compound  case  functional  mean d_Cu-Cu to the surface prior to the kick [Å]  mean copper-oxygen bond length to the surface before the kick [Å]  q_Bader of the kicked Cu (before the kick) [e]  mean Bader charge on the bonded Cu neighbors before the kick [e]  mean Bader charge on the bonded O neighbors before the kick [e]
initially clean Cu(111) with 9.1 O atoms added per nm²  recoil ejection of Cu from the surface, θ = 0° kick along the outward normal to Cu, anchored by 6 Cu-Cu and 2 Cu-O bonds, 0.75 Å below the highest atom, 0.66 nm² cell, 0 K  r²SCAN  2.73  1.82  0.62  0.49  -1.02